First-principles data

According to hybrid DFT (HSE06), PbSnS2(0 1 0) surface [Pmmn, orthorhombic] (8.8 Å thick film) (remark: doubtful: it includes the strain energy of another functional's geometry) has a surface energy γ of 0.2 J/m².

According to HSE06+D3(BJ), Se-site Br (6-fold site) in Sb2Se2Te [R3m, rhombohedral] (substituted fraction x = 1/14) (remark: doubtful: it includes the strain energy of another functional's geometry) has a ΔE_sub of 0.3 eV.

According to PET-MAD-S 1.6 (machine-learned potential), InAl3P2Sb2 [R3m, rhombohedral] has an average volume per atom of 26 Å3/atom.

According to optB88-vdW, a neutral S vacancy defect (site 1 of 4) in Ti3S4Se2 [P3m1, trigonal] (36-atom supercell) has a mean density of states in a window of roughly ±0.4 eV centred on EF of 0.470 states/eV per atom.

According to hybrid DFT (HSE06), the (11-20) surface of Ti4InGeC2 [P-6m2] (7.7 Å film) has a vacuum work function of 3.4 eV.

At the DFT (r2SCAN) level, Ge-site As in Sc2Rh5B2Ge [P4/mbm, tetragonal] (substituted fraction x = 1/4) shows an a-axis lattice constant of 9.129 angstrom, a lattice constant c of 3.160 angstrom, an avg. dopant–NN distance (8 neighbors) of 2.606 angstrom and a volume change per atom of 0.189 %.

At the HISS level, FrAgSnCl2F4 [C2, monoclinic] shows a computed electronic band gap of 5.3 eV.

At the r²SCAN+D3(BJ) level, Rb2PdO2(0 1 0) surface [Cmc21, orthorhombic] (5.6 Å thick film) shows a surface energy γ of 0.6 J/m².

According to DFT (r2SCAN), PtAu5Zn2 [R3m, rhombohedral] (pair in the middle configuration) has an a-axis lattice constant of 5.808 angstrom, a lattice constant c of 26.92 angstrom and a shortest Pt–Pt distance of 4.188 angstrom.

At the optB88-vdW level, NaBC [P63/mmc] shows a computed Eg^dir of 0.823 eV.

At the vdW-DF2 level, Sb substituting for Se (next to 4 Zn) in CdZn3Se4 [P-4m2] (1 in 16) (remark: doubtful: the k-mesh, or the interpolation on it, may be too coarse) shows a total spin magnetic moment of the cell of 0.339 μ_B and a max. atomic spin moment ms of 0.069 μ_B.

According to hybrid DFT (HSE06), V2CoPd [P4/mmm] has a mean density of states in a window of roughly ±0.2 eV centred on EF of 0.692 states/eV per atom and a mean Fermi velocity ⟨vF⟩ of 4.773 10⁵ m/s.

According to PBEsol+DMFT, VW2(0 0 1) surface [I4/mmm, tetragonal] (9.2 Å thick film) has a maximum long-time d-shell magnetic moment in the paramagnetic phase of 0.147 μ_B, a largest instantaneous d-shell magnetic moment of 1.745 μ_B and a mass enhancement factor of 1.040.

According to optB88-vdW, La2AsSe [P4/mmm] (remark: doubtful: it includes the strain energy of another functional's geometry) has a formation energy from the elements of -1.9 eV atom⁻¹.

At the hybrid DFT (HSE06) level, NiSn6Bi [C2/m] (remark: doubtful: it includes the strain energy of another functional's geometry) shows a formation energy from the elements of 0.1 eV atom⁻¹.

At the DFT (r2SCAN) level, a neutral Ba vacancy defect in BaAu2O2 [I41/amd, tetragonal] (30-atom supercell, elemental reference states) shows a defect formation energy of 6.5 eV.

According to DFT (r2SCAN), Pd substituting for Ru in LaRu2Ga2 [I4/mmm] (1 in 10) has an a-axis lattice constant of 4.444 angstrom, a lattice constant c of 9.544 angstrom, an avg. dopant–NN distance (4 neighbors) of 2.517 angstrom and a volume change per atom of 0.111 %.

According to MS0, MgTl2Cl4(0 1 0) surface [C2/m, monoclinic] (9.5 Å thick film) has a CBM depth below vacuum of 2.9 eV.

According to HISS, a neutral Pt vacancy (site 1 of 4) in Sc2Pt9Zn [P4/mmm] (24-atom cell) has a mean density of states in a window of roughly ±0.4 eV centred on EF of 0.532 states/eV per atom.

According to MACE-MPA-0 (machine-learned potential), Hf-site Mn (10-fold site) in Hf3Te2 [I4/mmm, tetragonal] (substituted fraction x = 1/15) (remark: doubtful: it includes the strain energy of another functional's geometry) has a ΔE_sub of 0.9 eV.

According to HSEsol, C15 Mg2Th has a mean density of states in a window of roughly ±0.4 eV centred on EF of 0.830 states/eV per atom.

At the DFT (PBEsol) level, Ca3Mg4La(1 1 0) surface [P4/mmm, tetragonal] (11.1 Å thick film) shows a mean density of states in a window of roughly ±0.2 eV centred on EF of 1.132 states/eV per atom.

At the hybrid DFT (HSE06) level, EuIn4(1 1 0) surface [C2/m, monoclinic] (8.8 Å thick film) shows a computed electronic band gap of 0.0 eV.

According to DFT (r2SCAN), ReB2-type RuB2(11-20) surface [P63/mmc, hexagonal] (8.7 Å thick film) has a mean nearest-neighbour distance of 1.907 angstrom, a separation of the film's two opposite outermost atomic planes of 7.135 angstrom and a minimum nearest-neighbour distance of 1.712 angstrom.

According to r²SCAN+SOC, La2Pd6Zn [P-3m1] has a mean density of states in a window of roughly ±0.2 eV centred on EF of 0.244 states/eV per atom.

At the HSEsol level, Ga-site Al in Ca2Pt2Ga [P-1, triclinic] (substituted fraction x = 1/6) shows a mean density of states in a window of roughly ±0.4 eV centred on EF of 0.273 states/eV per atom.

At the rev-vdW-DF2 level, the (110) surface of Sc8RuCu2 [C2/m] (8.9 Å film) shows a vacuum work function of 3.3 eV.

At the DFT (PBEsol) level, Ca5LaN4 [C2/m, monoclinic] (remark: without LO-TO splitting) shows a highest Γ-point phonon frequency of 464 cm^-1.

According to DFT (PBEsol), Zn-site Al in NaZnAsO4 [I-4, tetragonal] (substituted fraction x = 1/5) has a computed largest energy gap near the Fermi level of 2.820 eV and a computed occupied-unoccupied gap of 0.000 eV.

At the DFT (PBEsol) level, a neutral Ca interstitial in CaPt3Cu2 [P6/mmm, hexagonal] (36-atom supercell, elemental reference states) (remark: doubtful) shows a defect formation energy of -0.2 eV.

At the r²SCAN+D3(BJ) level, In3Ga5Se4S4 [P3m1, trigonal] shows an a-axis lattice constant of 3.759 angstrom and a lattice constant c of 32.38 angstrom.

According to DFT (LDA), Na4Cd4AsP3 [P-43m, cubic] has an enthalpy of mixing ΔH_mix from the F-43m end members NaCdAs and NaCdP of 2.455 meV per atom.